- KVBr4Cl2 (space group I-4m2): r2SCAN (remark: doubtful: the cell and its end members may not have kept one structure) excess enthalpy over a mechanical mixture of F-43m KVCl6 and F-43m KVBr6 -5.616 meV per atom
- orthorhombic KVBrCl5 (space group Imm2): PET-MAD-S 1.6 (machine-learned potential) (remark: doubtful: the cell and its end members may not have kept one structure) excess enthalpy over a mechanical mixture of F-43m KVCl6 and F-43m KVBr6 -0.671 meV per atom